Calculated properties

PET-MAD-S 1.6 (machine-learned potential) run on rhombohedral O6 Sc2 Sn1 Sr1 [R3], 4 GPa finished: mean atomic volume = 12.6 Å3/atom
DFT (r2SCAN) run on monoclinic Ge1 Li2 Pb1 S3 Se1 [Cm], under biaxial strain of +2% in the (010) plane, other dimensions fixed (remark: without LO-TO splitting) finished: maximum zone-center phonon frequency (no LO-TO splitting) = 382 cm-1
SevenNet-l3i5+D3(BJ) (machine-learned potential) run on triclinic Sb2 Se5 Sn1 [P1], (001)-plane biaxial strain: -2.4% finished: mean atomic volume = 30.3 Å3/atom
MACE-MPA-0+D3(BJ) (machine-learned potential) run on trigonal Cd2 Hg1 Te6 Zn3 [P3m1] (remark: without LO-TO splitting) finished: maximum zone-center phonon frequency (no LO-TO splitting) = 182 cm-1
DFT (r2SCAN) run on orthorhombic C4 Nb1 Ti1 W2 [Pmm2] finished: mean atomic volume = 10.5 Å3/atom
DFT (r2SCAN) run on triclinic Ge1 Pb3 Sn2 Te6 [P1] (remark: doubtful) finished: m_e* = 0.20 m₀
DFT (r2SCAN) run on palmierite-type Ba3Nb2O8 [R-3m], -1% biaxial strain in the (10-10) plane finished: strain energy E_s = 1.622 meV per atom, average in-plane stress (tensile positive) = -1.498 GPa
DFT (r2SCAN) run on La3Sn2Ga [P-3m1] finished: ΔH_f = -0.70 eV atom⁻¹
AM05 run on tetragonal Bi1 O1 Sb1 Sr4 [I4mm] (remark: doubtful) finished: mean high-frequency relative permittivity = 10.13, long-wavelength refractive index n_∞ averaged over polarisation directions = 3.182
DFT (r2SCAN) run on tetragonal As1 Ba2 Cs2 Sb1 [P4mm], 1 GPa finished: a = 5.702 Å, unit-cell edge length c = 8.563 Å, crystal density = 4.396 g/cc, mean nearest-neighbour distance = 3.406 Å, minimum distance from Cs to its nearest neighbors = 3.594 Å, largest Cs–ligand distance in the first coordination shell = 3.612 Å
BEEF-vdW run on orthorhombic Ge2 Mn1 Ni1 Y1 [F222] finished: mean atomic volume = 17.1 Å3/atom
DFT (r2SCAN) run on tetragonal Cd1 Ge4 Te5 [I4/mmm], with the lattice vectors of CdSn4Te5 finished: mean nearest-neighbour distance = 2.899 Å, mean Ge-site bond distance (CN = 6) = 3.155 Å
DFT (LDA) run on tetragonal C1 Hf2 N1 [P4/nmm] finished: mean atomic volume = 11.6 Å3/atom
EAM (force field) run on tetragonal Al2 Cu1 Mo1 [P4/mmm] (remark: doubtful: it relaxed to a cell whose proportions differ from the given one's by over 8%) finished: stiffness matrix element C44 = 47.52 GPa, Hill-averaged Poisson ratio = 0.364, longitudinal acoustic velocity (polycrystalline average) = 5.196 km s⁻¹, transverse sound velocity v_t of the polycrystalline aggregate = 2.405 km s⁻¹, θ_D from elastic constants = 319.8 K
HSE06+D3 run on 2H-tin(IV) sulfide, +2.25% shear deformation between [0001] and [11-20] finished: theoretical band gap = 2.47 eV; vs experimental value: unstrained SnS2 (P-3m1): band gap = 2.2 eV (298 K, direct)
SOGGA11 run on cubic Al1 N4 Sc3 [Pm-3m] finished: theoretical smallest direct gap = 0.585 eV
DFT (r2SCAN) run on tetragonal Pd1 Pt1 Zr4 [P4/mmm] finished: mean atomic volume = 20.0 Å3/atom
SevenNet-0 (machine-learned potential) run on rhombohedral Al1 Hf2 N1 [R-3m] finished: lowest ω_opt(Γ) (< 0 if imaginary) = 93.97 cm-1
DFT (PBEsol) run on rhombohedral I6 In2 Rb1 Sc1 [R3] finished: hole effective mass (harmonic mean over directions) = 0.723 m₀, G_H = 2.15 GPa, Young's modulus E in the Hill approximation = 6.11 GPa, stiffness matrix element C11 = 16.53 GPa, stiffness matrix element C12 = 14.51 GPa
DFT (PBEsol) run on Nb2MoRh [Fm-3m] finished: lowest ω_opt(Γ) (< 0 if imaginary) = 159.9 cm-1
hybrid DFT (HSE06) run on rhombohedral As1 Ga3 In2 Sb4 [R3m] finished: theoretical smallest direct gap = 0.209 eV
r2SCAN+SOC run on Hg4ZnS4Te [Imm2] finished: theoretical band gap = 0.00 eV
PET-OMat-S (machine-learned potential) run on orthorhombic Al1 Cu1 Ni1 [Cmcm] finished: lowest ω_opt(Γ) (< 0 if imaginary) = 59.29 cm-1
r2SCAN+SOC run on cubic Ag1 Mg1 Pd1 Zr1 [F-43m] finished: mean atomic volume = 18.1 Å3/atom